SrAg2Si2 (P4/nmm) by DFT-r2SCAN -> formation energy per atom -0.2 eV per atom
GaF$_3$ (gallium fluoride) (No. 221) by DFT-r2SCAN -> formation energy relative to the convex hull 29 meV/atom, energy of cohesion 4.24 eV per atom, ρ 3.96 g/cm3 [lab value: GaF3 (R-3c): cohesive energy = 4.35 eV per atom (heats of formation); GaF3 (rhombohedral, R-3c): density = 4.47 g/cm³]
Co4RhS8 (C2/m) by DFT-r2SCAN -> 3d orbital population per Co atom (occupied states) 7.6, occupied Co 3d band center relative to the Fermi level -1.91 eV, 4d orbital population per Rh atom (occupied states) 7.9, occupied Rh 4d band center relative to the Fermi level -3.02 eV, 3p orbital population per S atom (occupied states) 4.4, occupied S 3p band center relative to the Fermi level -3.90 eV
InNiPr (No. 189) by DFT-r2SCAN -> 5d orbital population per Pr atom (occupied states) 2.3, occupied Pr 5d band center relative to the Fermi level -2.01 eV, 3d orbital population per Ni atom (occupied states) 8.9, occupied Ni 3d band center relative to the Fermi level -1.57 eV, 5s orbital population per In atom (occupied states) 1.2, occupied In 5s band center relative to the Fermi level -5.71 eV
CsK2NpO4 (C2/m) by r2SCAN+U -> computed VBM–CBM gap 1.6 eV
Al$_4$Pd$_2$YBa (No. 38) by DFT-r2SCAN -> reflectivity for light of wavelength 450 nm 47 %, reflectivity for light of wavelength 550 nm 53 %, reflectivity for light of wavelength 633 nm 52 %, reflectivity for light of wavelength 650 nm 51 %
Ti2Pd2InBi (I-42d) by DFT-r2SCAN -> bulk elastic modulus 118 GPa
FeIn2Se4 (I-4) by r2SCAN+rVV10 -> separation of the two highest valence bands in the VBM spin channel 0.87 eV